First-principles data

Within HSE06 on r2SCAN geometries, Ta-substituted InGaZnO4 (R3m, 25% of the Ga sublattice, 3.1×10²¹ cm⁻³) (crystal with Ga and Zn in separate layers, periodic array of neutral dopants, at the undoped r2SCAN lattice, no spin-orbit coupling) (remark: not checked against measurements; dopant states pin the Fermi level, so the carrier count is an estimate) is found to have a mean energy of the second-lowest minority-spin Ta d level in the conduction band (above the valence band edge) of 5.92 eV, a bottom of the second-lowest minority-spin Ta d level in the conduction band (above the valence band edge) of 5.68 eV, a top of the second-lowest minority-spin Ta d level in the conduction band (above the valence band edge) of 6.27 eV, a filling of the second-lowest minority-spin Ta d level in the conduction band of 0.0 % and a share on Ta of the second-lowest minority-spin Ta d level in the conduction band of 66 %.